N on O's site in amorphous In-Ga oxide (In:Ga = 1:2), at an O site originally bonded to Ga at 1.83 Å, In at 2.06 Å, In at 2.15 Å, Fermi level at the conduction band minimum, against ½N2 and ½O2 by HISS (remark: a learned potential made the glass; not checked against measurements, and a related check on crystals missed; a single hole may be bound too weakly; one site in one model) => E_form, charge state 0 4.54 eV
amorphous gallium zinc oxide (Ga:Zn = 2:1 in atomic ratio) with interstitial oxygen, site whose q = 0 relaxed structure is a peroxide, cation distances 1.90 Å (Ga), 2.15 Å (Zn) and 2.31 Å (Zn) for one O, 2.01 and 2.04 Å (both Zn) for the other, n-type limit with EF at the CBM, ½O2 reservoir by HSE06 (relaxed in HSE06) (remark: a learned potential made the glass; not checked against measurements, and a related check on crystals missed; one site in one model) => E_form, charge state 0 1.00 eV, E_form, charge state -1 -0.50 eV, E_form, charge state -2 -2.18 eV
F_O defect in a-In-Ga-Zn-O with a cation ratio of In:Ga:Zn = 3:1:1, O site originally coordinated by Ga (1.87 Å) and three In (2.18, 2.25, 2.30 Å), EF at the CBM, referenced to ½F2 and ½O2 by HISS (remark: a learned potential made the glass; not checked against measurements; one site in one model) => E_form, charge state +1 -0.32 eV
CHCC on Si-terminated TaSi2(10-12) by RPBE//rev-vdW-DF2 (remark: the same calculation in rev-vdW-DF2 missed its lab check; the surface itself rearranges) => E_form using CH4 gas and H2 gas as references 4.67 eV
one added water molecule (whole or as two hydroxyls) in amorphous In-Zn oxide (In:Zn = 2:1), at a site beside a void where it rests at charge 0 as two hydroxyls, with O bonded to In at 2.20 Å, In at 2.31 Å, In at 2.40 Å, and O bonded to Zn at 2.02 Å, In at 2.26 Å, Fermi level at the conduction band minimum, against water vapour by DFT-HSE06 (remark: a learned potential made the glass; not checked against measurements, and a related check on crystals missed; without dispersion; one site in one model) => E_form, charge state 0 -1.22 eV
OC(O)C(O)O/Cu(111) by rev-vdW-DF2 (remark: this method missed its lab check) => formation energy (gas-phase references: H2O, CH4, H2) 4.55 eV
RuO on Al-terminated RuAl(100) by rev-vdW-DF2 (remark: this method missed its lab check) => ΔEf (vs. Ru(s), H2O(g), H2(g)) 0.86 eV
SiCHCH2 adsorbed on Al-terminated theta-CuAl2(001) by rev-vdW-DF2 (remark: this method missed its lab check) => formation energy (gas-phase references: CH4, SiH4, H2) 1.72 eV
interstitial oxygen near the interface between amorphous SiO2 and the underlying amorphous InGaZnO4, on the a-SiO2 side, 1.6 Å from interface 2, bonds: 2 O at charge +2, 2 Si at charge -2, Fermi level at the valence band maximum of a-InGaZnO4, chemical potential from O2 molecules by DFT-HSE06 (remark: one site in one model; not converged with the cell's size; not checked against measurements) => E_form(q = 0) 1.34 eV
atomic Si adsorbed on Co/Si-terminated CoSi(100) precovered with 7.7 O per nm², 1.17 nm² cell by r2SCAN+rVV10//rev-vdW-DF2 (remark: the same calculation in rev-vdW-DF2 missed its lab check on clean surfaces; the energy of spin polarization is rev-vdW-DF2's; the layer rearranges into a lower form than its reference; the layer has a lower arrangement that the search missed; the slab's lower magnetic state isn't used) => E_form using SiH4 gas and H2 gas as references -0.22 eV, weakening of adsorption relative to the clean surface (positive if weaker) 0.04 eV
cyclo[CCHCCHCH] adsorbed on N-terminated ε-TaN(10-11) by r2SCAN+rVV10//rev-vdW-DF2 (remark: the same calculation in rev-vdW-DF2 missed its lab check) => E_form using CH4 gas and H2 gas as references 5.61 eV
CCCCC surface species on an WSi2(112) slab (tetragonal, Si-terminated) by r2SCAN+rVV10//rev-vdW-DF2 (remark: the same calculation in rev-vdW-DF2 missed its lab check; the surface itself rearranges) => E_form using CH4 gas and H2 gas as references 9.34 eV
AlHCl on Al-terminated Al3Ti(110) by rev-vdW-DF2 (remark: this method missed its lab check) => formation energy with respect to solid Al and gas-phase HCl -1.88 eV
O-precovered Rh(111) (7.9 O per nm²) with adsorbed CCHCHCHCO, supercell area of 1.01 nm² by RPBE//rev-vdW-DF2 (remark: the same calculation in rev-vdW-DF2 missed its lab check on clean surfaces; the layer rearranges into a higher form than its reference, and a lower one may exist; the search may have missed a lower arrangement of the layer) => formation energy (gas-phase references: CH4, H2O, H2) 9.25 eV, weakening of adsorption relative to the clean surface (positive if weaker) 2.09 eV
CH3C(CH3)N adsorbed on Mo(110) by RPBE//rev-vdW-DF2 (remark: the same calculation in rev-vdW-DF2 missed its lab check) => formation energy (gas-phase references: CH4, NH3, H2) 2.14 eV
CH3NCH/Co(0001) by RPBE//rev-vdW-DF2 (remark: the same calculation in rev-vdW-DF2 missed its lab check) => formation energy (gas-phase references: CH4, NH3, H2) 3.02 eV